First-principles data

At the r2SCAN level, an O dangling bond (backed by one Si) near the interface of SiO2 on 3C-SiC(001) (3.6 Å from interface 1 on the amorphous SiO₂ side) (remark: one site in one model; its depth differs with its charge; the same calculation in HSE06 missed its lab check) shows a transition level above valence band of 3C-SiC (0/-1) of 0.79 eV.